| compound | system | theory | remark | BE(Hf 4f7/2) relative to E_vac of the surface prior to adsorption (single-line experimental calibration) [eV] |
|---|---|---|---|---|
| monoclinic HfO2(001) after fluorination, with 7.6 F atoms/nm² in bridge sites | surface Hf atom (bonded to 4 O and 2 F, and to S of the adsorbate; 1.0 Å below the adsorbate-free surface's top heavy atom) beside intact adsorbed H2S, surface coverage 0.95 nm⁻² | PBEsol ΔSCF on r²SCAN+rVV10 geometries | its lab check passed, but had no case like this; one of several forms of this termination; the surface is metastable, as it has a lower form; its calibration, in a metal, may not carry over; less sure for a transition metal in a compound | 22.21 |
| bare β-Si3N4(10-10) | Hf atom (bonded to 4 N, and to N of the surface) of intact adsorbed Hf(NMe2)4, coverage 0.76 per nm² | HSE06 ΔSCF on r²SCAN+rVV10 geometries | its lab check passed, but had no case like this; its calibration, in a metal, may not carry over; at best metastable, as a reacted form is lower; a bond of the surface opens; less sure, as electrons probably drifted into a level that the hole pulls down; less sure for a transition metal in a compound | 22.71 |
| α-cristobalite SiO2(101) slab with single (Q3) silanols at a coverage of 4.9 nm⁻² | Hf atom (in a molecule with no bond to the surface; bonded to 12 C) of intact adsorbed HfCp2Me2, surface coverage 0.61 nm⁻² | PBEsol ΔSCF on r²SCAN+rVV10 geometries | its lab check passed, but had no case like this; its calibration, in a metal, may not carry over; less sure for a transition metal in a compound | 20.55 |